Computed values

When one impact of a neutral 25 eV Ar atom on Si(111), with one H on each top Si atom, after 7.8 exchanges per nm² of H for F (incident along the normal, on a line that passes 1.72 Å from F 1.6 Å above the top and 1.72 Å from Si at the top, slab at 0 K, depths below the host's highest atom, negative above it) is calculated with r2SCAN molecular dynamics (remark: one trajectory, not a mean), the instantaneous projectile kinetic energy (t = 39.3 fs) is 5.21 eV, the instantaneous projectile kinetic energy (t = 45.3 fs) is 0.67 eV, the instantaneous projectile kinetic energy (t = 109.6 fs) is 1.34 eV, the instantaneous projectile kinetic energy (t = 157.6 fs) is 1.37 eV, the instantaneous projectile kinetic energy (t = 205.6 fs) is 1.39 eV and the instantaneous projectile kinetic energy (t = 253.6 fs) is 1.43 eV.

We ran r2SCAN molecular dynamics on one impact of a neutral 25 eV Br atom on reorganized amorphous Si3N4 network with fluorine and NH present (θ = 0°, impact point 0.1 Å from the uppermost Si atom, impact parameter 0.69 Å to an F at +0.6 Å and 0.10 Å to an Si at −0.8 Å relative to the top, Ts = 0 K, depth positive below the highest host atom, negative above) (remark: one trajectory, not a mean; a learned potential made the glass) and found that its instantaneous projectile kinetic energy (t = 46.8 fs) is 10.25 eV, its instantaneous projectile kinetic energy (t = 62.8 fs) is 3.47 eV, its instantaneous projectile kinetic energy (t = 103.3 fs) is 0.29 eV, its instantaneous projectile kinetic energy (t = 144.4 fs) is 0.23 eV, its instantaneous projectile kinetic energy (t = 185.3 fs) is 0.58 eV and its instantaneous projectile kinetic energy (t = 225.3 fs) is 0.66 eV.